Computed values

rVV10 run on Nb2CSe2 [R-3m] finished: cell volume per atom = 18 A^3/atom
PBEsol+D3 run on NaGeSbO5 [C2/c], substitutional nitrogen on the oxygen site (N_O) (site 2 of 3), 1 in 20 (remark: doubtful: it includes the strain energy of another functional's geometry) finished: ΔE_sub = 4.4 eV
DFT (PBEsol) run on RhPtNiGa(110) [F-43m], 6.3 Å film finished: surface energy per unit area = 1.8 J m⁻²
r2SCAN meta-GGA run on Pt2Si [P31m], substitutional chromium on the platinum site (Cr_Pt) (4-fold site), 1 in 18 (remark: doubtful: it includes the strain energy of another functional's geometry) finished: ΔE_sub = 0.9 eV
DFT (PBEsol) run on In4Au3SnBi [P3m1], substitutional germanium on the indium site (Ge_In) (site 4 of 4), 1 in 16 finished: N(E) within ~0.4 eV of EF = 0.357 states/eV per atom
SG4 run on Ag3Cu(10-10) [P6_3/mmc], 9.7 Å film finished: N(E) within ~0.2 eV of EF = 0.279 states/eV per atom
r2SCAN meta-GGA run on SrMgP2O7 [C2] finished: Voigt–Reuss–Hill shear modulus = 49.99 GPa, polycrystalline Young's modulus (Hill) = 129.0 GPa, highest phonon frequency at q = 0 for the cell used in the calculation = 1131 1/cm, mixing energy relative to Sr2P2O7 and Mg2P2O7 in the C2/m structure = 14.83 meV per atom, ν_VRH = 0.290, longitudinal sound speed in the polycrystalline material = 6.901 km s⁻¹
DFT (PBEsol) run on BaAuAgGe2(100) [I-4m2], 9.1 Å film finished: N(E) within ~0.2 eV of EF = 0.458 states/eV per atom
optB88-vdW run on TiAuAl [F-43m], Zr substituting for Ti, 1 in 8 finished: computed width of the largest electronic gap close to EF = 0.653 eV, computed energy gap between occupied and unoccupied states = 0.653 eV
r2SCAN meta-GGA run on Ti2CoCu [P4mm], (110) surface, 4.3 Å film finished: N(E) within ~0.2 eV of EF = 0.922 states/eV per atom, max. atomic spin moment ms = 1.302 μ_B, spin polarisation in the vicinity of the Fermi level = 1.39 %
SevenNet-0 (machine-learned potential) run on CaMnIrO4 [P2/m] (remark: doubtful: the cell and its end members may not have kept one structure) finished: mixing energy relative to Ca2IrO4 and Mn2IrO4 in the Cmmm structure = -16.00 meV per atom
PET-OMat-S (machine-learned potential) run on Pb2CdSeTe2 [C2/m] finished: cell volume per atom = 32 A^3/atom
DFT (PBEsol) run on FeIr5(010) [Cm], 5.4 Å film finished: net spin moment = 0.5 Bohr magnetons per atom
HSE06 hybrid DFT run on CdC4N2H4Cl2(100) [C2/m], 11.5 Å film finished: valence band maximum below the vacuum level = 7.3 eV
DFT (PBEsol) run on TaTe2H [R3m], Bi substituting for Te (site 2 of 2), 1 in 32 (remark: doubtful: it includes the strain energy of another functional's geometry) finished: ΔE_sub = 1.6 eV
DFT (PBEsol) run on Ba3Al4 [Immm] finished: elastic Debye temperature θD = 183.4 K